DFT results

α-cristobalite SiO$_{2}$(101) surface with 4.9 single silanols/nm², etch step (*NH)2(*O)SiF + H(g) → (*NH)2SiHF + *O• (H• breaking the Si-O back bond, from the Si side; NH in place of two of the site's O neighbours), 1.63 nm² cell; r²SCAN+rVV10; equilibrium length of the product's new Si-H bond 1.48 angstrom
Si(111), with one H on each top Si atom, etch step (*Si)SiBr3 + HF(g) → *SiH + SiBr3F(g) (HF breaking the last Si-Si back bond), 1.15 nm² cell; r²SCAN+rVV10; equilibrium length of the product's new Si-H bond 1.49 angstrom